DFT results

Calculations on L12 NbRh<sub>3</sub>(311) surface (thickness t = 7.0 Å) with LDA yield a density of states within about 0.2 eV of the Fermi level of 1.076 states/eV per atom.